First-principles data

Task: estimate the r2SCAN meta-GGA result for NbCuO3 (P-1).
Answer: Cu 3d electron count per atom (filled states) 9.6, centre of gravity of the occupied Cu 3d states with respect to the top of the valence band -1.03 eV, Nb 4d electron count per atom (filled states) 2.6, centre of gravity of the occupied Nb 4d states with respect to the top of the valence band -5.63 eV, O 2p electron count per atom (filled states) 4.9 and centre of gravity of the occupied O 2p states with respect to the top of the valence band -4.81 eV

Task: estimate the r2SCAN meta-GGA result for Ga2ZnRuBa (P4/mmm).
Answer: Ba 5p electron count per atom (filled states) 5.9, occupied Ba 5p band center relative to the Fermi level -14.13 eV, Ru 4d electron count per atom (filled states) 7.7, occupied Ru 4d band center relative to the Fermi level -2.52 eV, Zn 3d electron count per atom (filled states) 10 and occupied Zn 3d band center relative to the Fermi level -7.17 eV

Q: What does r2SCAN meta-GGA give for InNbFe2 (P4/mmm)?
A: The In 5p electron count per atom (filled states) is 2.6 and the occupied In 5p band center relative to the Fermi level is -3.32 eV.

Q: What does r2SCAN meta-GGA give for In6Ag3Sr (P21/m)?
A: The Ag 4d electron count per atom (filled states) is 9.8, the occupied Ag 4d band center relative to the Fermi level is -5.16 eV, the In 5s electron count per atom (filled states) is 1.3, the occupied In 5s band center relative to the Fermi level is -5.36 eV, the In 5p electron count per atom (filled states) is 2.2 and the occupied In 5p band center relative to the Fermi level is -3.02 eV.

Task: estimate the r2SCAN meta-GGA result for La2Rh3Cu (R-3m).
Answer: Cu 3d electron count per atom (filled states) 9.6 and occupied Cu 3d band center relative to the Fermi level -3.03 eV

Task: estimate the r²SCAN+rVV10 result for CrNiTe2 (P21/c).
Answer: Te 5p electron count per atom (filled states) 4.3 and occupied Te 5p band center relative to the Fermi level -3.50 eV

Q: What does r2SCAN meta-GGA give for Ga2InPd2Sr (P-3m1)?
A: The Ga 4s electron count per atom (filled states) is 1.3, the occupied Ga 4s band center relative to the Fermi level is -6.15 eV, the Ga 4p electron count per atom (filled states) is 2.3 and the occupied Ga 4p band center relative to the Fermi level is -2.62 eV.

Q: What does r2SCAN meta-GGA give for RhThSi3 (I4mm)?
A: The Si 3p electron count per atom (filled states) is 2.6 and the occupied Si 3p band center relative to the Fermi level is -4.18 eV.

Q: What does r2SCAN meta-GGA give for Mg2Pd9Sn (I4mm)?
A: The Pd 4d electron count per atom (filled states) is 9.4, the occupied Pd 4d band center relative to the Fermi level is -2.57 eV, the Sn 5s electron count per atom (filled states) is 1.4, the occupied Sn 5s band center relative to the Fermi level is -7.79 eV, the Sn 5p electron count per atom (filled states) is 2.4 and the occupied Sn 5p band center relative to the Fermi level is -4.24 eV.

Task: estimate the r²SCAN+U result for Fe2NbV3(PO4)6 (P1).
Answer: Fe 3d electron count per atom (filled states) 6.1, centre of gravity of the occupied Fe 3d states with respect to the top of the valence band -4.07 eV, Nb 4d electron count per atom (filled states) 2.5, centre of gravity of the occupied Nb 4d states with respect to the top of the valence band -6.68 eV, V 3d electron count per atom (filled states) 3.0 and centre of gravity of the occupied V 3d states with respect to the top of the valence band -2.37 eV

Task: estimate the r2SCAN meta-GGA result for SnLa2SrC (P4/mmm).
Answer: La 5d electron count per atom (filled states) 2.0, La 4f electron count per atom (filled states) 0.2, occupied La 4f band center relative to the Fermi level -1.10 eV, Sn 5s electron count per atom (filled states) 1.5, occupied Sn 5s band center relative to the Fermi level -6.68 eV and Sn 5p electron count per atom (filled states) 3.5

Task: estimate the r²SCAN+rVV10 result for HfMgSe3 (Cmc21).
Answer: Hf 5d electron count per atom (filled states) 2.7, Se 4p electron count per atom (filled states) 4.8 and centre of gravity of the occupied Se 4p states with respect to the top of the valence band -2.14 eV

Task: estimate the r²SCAN+rVV10 result for Sr2OI2 (Ibam).
Answer: O 2p electron count per atom (filled states) 5.4, centre of gravity of the occupied O 2p states with respect to the top of the valence band -0.70 eV, I 5p electron count per atom (filled states) 5.7 and centre of gravity of the occupied I 5p states with respect to the top of the valence band -1.67 eV

Task: estimate the r²SCAN+U result for Ca2MoO4 (Pbca).
Answer: Mo 4d electron count per atom (filled states) 3.8, centre of gravity of the occupied Mo 4d states with respect to the top of the valence band -3.91 eV, O 2p electron count per atom (filled states) 5.2 and centre of gravity of the occupied O 2p states with respect to the top of the valence band -3.47 eV

Q: What does r²SCAN+U give for CuNiCoO4 (C2/m)?
A: The Cu 3d electron count per atom (filled states) is 9.2, the occupied Cu 3d band center relative to the Fermi level is -3.62 eV, the Ni 3d electron count per atom (filled states) is 8.1, the occupied Ni 3d band center relative to the Fermi level is -3.69 eV, the Co 3d electron count per atom (filled states) is 7.1 and the occupied Co 3d band center relative to the Fermi level is -2.67 eV.

Task: estimate the r²SCAN+U result for SnFeF4 (P21/c).
Answer: Fe 3d electron count per atom (filled states) 6.1, centre of gravity of the occupied Fe 3d states with respect to the top of the valence band -3.37 eV, Sn 5s electron count per atom (filled states) 1.9, centre of gravity of the occupied Sn 5s states with respect to the top of the valence band -4.35 eV, Sn 5p electron count per atom (filled states) 0.7 and centre of gravity of the occupied Sn 5p states with respect to the top of the valence band -5.86 eV

Q: What does r2SCAN meta-GGA give for Sn7Cu4S16 (R3m)?
A: The Cu 3d electron count per atom (filled states) is 9.7, the centre of gravity of the occupied Cu 3d states with respect to the top of the valence band is -2.08 eV, the Sn 5s electron count per atom (filled states) is 1.2, the centre of gravity of the occupied Sn 5s states with respect to the top of the valence band is -8.92 eV, the Sn 5p electron count per atom (filled states) is 2.0 and the S 3p electron count per atom (filled states) is 4.6.

Task: estimate the r2SCAN meta-GGA result for Sn2Ag5Ba (Immm).
Answer: Sn 5p electron count per atom (filled states) 3.4 and occupied Sn 5p band center relative to the Fermi level -2.40 eV

Task: estimate the r2SCAN meta-GGA result for CuNiCaP2 (I-4m2).
Answer: Ni 3d electron count per atom (filled states) 9.0, occupied Ni 3d band center relative to the Fermi level -2.11 eV, Cu 3d electron count per atom (filled states) 9.7, occupied Cu 3d band center relative to the Fermi level -3.97 eV, P 3p electron count per atom (filled states) 4.1 and occupied P 3p band center relative to the Fermi level -4.73 eV

Task: estimate the r²SCAN+rVV10 result for Au3K2RbAs2 (R-3m).
Answer: Rb 4p electron count per atom (filled states) 6.0, centre of gravity of the occupied Rb 4p states with respect to the top of the valence band -11.99 eV, K 3p electron count per atom (filled states) 6.0, centre of gravity of the occupied K 3p states with respect to the top of the valence band -14.50 eV, Au 5d electron count per atom (filled states) 9.7 and centre of gravity of the occupied Au 5d states with respect to the top of the valence band -3.80 eV

Task: estimate the r²SCAN+rVV10 result for BiEuSr2Na3Sb2 (Amm2).
Answer: Eu 5d electron count per atom (filled states) 1.4, Eu 4f electron count per atom (filled states) 7.0, centre of gravity of the occupied Eu 4f states with respect to the top of the valence band -0.14 eV, Bi 6s electron count per atom (filled states) 1.7, centre of gravity of the occupied Bi 6s states with respect to the top of the valence band -10.65 eV and Bi 6p electron count per atom (filled states) 4.6

Q: What does r2SCAN meta-GGA give for GaIn14Zn (Cmmm)?
A: The Zn 3d electron count per atom (filled states) is 10, the occupied Zn 3d band center relative to the Fermi level is -7.44 eV, the In 5s electron count per atom (filled states) is 1.3, the occupied In 5s band center relative to the Fermi level is -4.55 eV, the In 5p electron count per atom (filled states) is 1.8 and the occupied In 5p band center relative to the Fermi level is -3.70 eV.

Q: What does r2SCAN meta-GGA give for BaLaNi2Ge4 (Amm2)?
A: The Ba 5p electron count per atom (filled states) is 5.9, the occupied Ba 5p band center relative to the Fermi level is -12.98 eV, the La 5d electron count per atom (filled states) is 2.2, the occupied La 5d band center relative to the Fermi level is -2.59 eV, the La 4f electron count per atom (filled states) is 0.2 and the occupied La 4f band center relative to the Fermi level is -1.72 eV.

Q: What does r²SCAN+rVV10 give for anti-Th3P4-type Bi3La4?
A: The La 5d electron count per atom (filled states) is 2.1, the occupied La 5d band center relative to the Fermi level is -2.06 eV, the La 4f electron count per atom (filled states) is 0.1, the occupied La 4f band center relative to the Fermi level is -1.65 eV, the Bi 6s electron count per atom (filled states) is 1.6 and the occupied Bi 6s band center relative to the Fermi level is -10.96 eV.